Simulation summary

Compound, Space group, Method, C44 [GPa], VRH Poisson's ratio, "Speed of sound (longitudinal, polycrystalline) [km/s]", Transverse acoustic velocity vT in polycrystalline form [km/s], Debye temperature from elastic wave velocities [K]
W3Mo3Al2, R32, PET-MAD-S 1.6 (machine-learned potential), 161.7, 0.220, 5.713, 3.423, 453.9